Computed values

Within r2SCAN meta-GGA, ScTaPd₆ (P4/mmm) (remark: doubtful) is found to have a density of states within about 0.2 eV of the Fermi energy of 0.221 states/eV per atom.